Calculated properties

| formula | symmetry | system | theory | remark | result |
|---|---|---|---|---|---|
| Ba1 Cu1 S3 Y1 | Cmcm | - | DFT (r2SCAN) | - | electron-phonon contribution to the band gap temperature coefficient at 300 K (fixed lattice) -0.31 meV/K; zero-point vibrational correction to the bandgap without lattice expansion -117 meV; vibrational correction to the static bandgap at 300 K without lattice expansion -174 meV |
| Mo1 N4 Zn3 | Pmn2_1 | - | DFT (r2SCAN) | - | hole Fröhlich polaron binding energy 88 meV; electron Fröhlich polaron binding energy 91 meV |
| wurtzstannite Cu2ZnSnS4 | - | hole carriers | r²SCAN with spin–orbit coupling | The undoped crystal's own electrons and holes change the coefficient by 10 μV/K or more up to 10¹⁹ per cm³ at 600 K and up to 10²⁰ at 900 K, and the second set's often at heavier doping and lower temperature too. Those values, of which some even have their sign reversed, hang on the gap, and on giving electrons and holes the same relaxation time. r2SCAN usually makes a gap too narrow. HSE06 gives these bands a gap of 1.22 eV | Seebeck coefficient (1e+18 cm⁻³ doping, 300 K) 507 uV/K; Seebeck coefficient (1e+19 cm⁻³ doping, 300 K) 313 uV/K; Seebeck coefficient (1e+20 cm⁻³ doping, 300 K) 146 uV/K; Seebeck coefficient (1e+21 cm⁻³ doping, 300 K) 70 uV/K |
| Cu1 Ni3 | P4/mmm | - | DFT (r2SCAN) | - | average frequency weighted by the Ni partial VDOS 210 cm^-1; average frequency weighted by the Cu partial VDOS 190 cm^-1 |